compound, space group, system, method, remark, density of states within about 0.2 eV of the Fermi level [states/eV per atom]
rhombohedral AlPd₆La₂, "R-3m, #166", -, DFT (PBEsol), -, 0.335
monoclinic InPdMg₃, "C2/m, #12", "(0 0 1)-oriented surface, 8.7 Å slab", DFT (PBEsol), doubtful, 0.578